Calculated properties

Calculations on LiNiAsO4 in P4122 with derived from harmonic phonons (r2SCAN+U, with PBEsol+U's Born charges) yield a r2SCAN+U lattice heat capacity per unit volume at 298 K in the harmonic approximation of 3.10 MJ/(m³·K).
With derived from harmonic phonons (r2SCAN+U, with PBEsol+U's Born charges), we obtain for orthorhombic LiNiO₄P in Cmcm a r2SCAN+U lattice heat capacity per unit volume at 298 K in the harmonic approximation of 2.89 MJ/(m³·K).